DFT results

TaHgS2 (No. 187) | r2SCAN, from the optical spectrum | intraband plasma frequency 3.22 eV
TlPd2Ca (No. 225) | r2SCAN, from the optical spectrum | intraband plasma frequency 6.42 eV
WTaB2 (No. 38), wavelength: 633, thickness: 10 | r2SCAN, from the optical spectrum | intraband plasma frequency 6.54 eV
Ba2SbF2 (No. 139) | r2SCAN+rVV10, from the optical spectrum | intraband plasma frequency 3.53 eV
NbTiS6 (No. 6) | r2SCAN, from the optical spectrum | intraband plasma frequency 3.40 eV
Ni4Lu2SiP3 (No. 99) | r2SCAN, from the optical spectrum | intraband plasma frequency 4.46 eV
Be2SrGe2 (No. 129) | r2SCAN, from the optical spectrum | intraband plasma frequency 5.22 eV
Ti2AlC MAX phase (P63/mmc) | r2SCAN, from the optical spectrum | intraband plasma frequency 3.96 eV
Pd2MgLu (No. 166) | r2SCAN, from the optical spectrum | intraband plasma frequency 5.92 eV
AlRhMg2 (No. 216) | r2SCAN, from the optical spectrum | intraband plasma frequency 6.69 eV
Mg2NiZn3 (P63/mmc) | r2SCAN, from the optical spectrum | intraband plasma frequency 4.95 eV
InPdCa2 (No. 225) | r2SCAN, from the optical spectrum | intraband plasma frequency 6.13 eV
RhTaP2 (No. 194), wavelength: 633, thickness: 10 | r2SCAN, from the optical spectrum | intraband plasma frequency 4.21 eV
Rh2Nb3Li21Te4 (No. 129), wavelength: 633, thickness: 10 | r2SCAN, from the optical spectrum | intraband plasma frequency 2.65 eV
MgScGe (No. 62), wavelength: 633, thickness: 10 | PBE, from the optical spectrum | intraband plasma frequency 2.94 eV
PbSrI (No. 129) | r2SCAN+rVV10, from the optical spectrum | intraband plasma frequency 4.96 eV